{"compound": "AlInB2N4", "space_group": "Pm", "system": "+3% equibiaxial strain in (010), other strain components zero", "method": "PBE", "remark": "doubtful: the gap is so narrow that the bands may be inverted", "electron effective mass [m0]": 0.18}